Simulation summary

Compound, Case, Functional, Remark, Result
clean Si(111)-2×2 with adatoms, "band of the symmetric P-H stretch of PH2 bonded to Si (one mode per cell) at the reacting site after the step PH3(g) → PH2* + H* (at an adatom and the nearest rest atom (bare Si and bare Si)), 1.5 nm² cell", rev-vdW-DF2, not checked against measurements; the product may have lower forms, "infrared intensity (per cell, field normal to the surface) 3.7 km/mol"
α-cristobalite SiO₂(101) slab bearing 4.9 single silanols (≡Si-OH) per square nanometer of surface, "band of the O-H stretch of hydrogen-bonded OH bonded to Si (one mode per cell) at the reacting site after the step O-H* + RuCp2 → O-Ru(C5H5)* + CpH, 1.6 nm² cell", PBEsol, "not checked against measurements; the product may have lower forms; rough, from few k-points", "infrared intensity (per cell, summed over both in-plane directions) 1400 km/mol"